Calculated properties

Formula, Case, Functional, Remark, Zinc-67 quadrupolar coupling C_Q [MHz]
InGaZnO₄ (amorphous), "Zn atom (bonded to 5 O; 3.77 Å from the defect) at interstitial H (charge +1; as a hydroxyl; nearest metals In at 2.6 Å, In at 2.7 Å, Ga at 3.0 Å, Ga at 3.0 Å and Zn at 3.4 Å)", HSE06 on r2SCAN geometries, "such values missed their lab check; a learned potential made the glass; the sign means little, as η is near 1", 28.6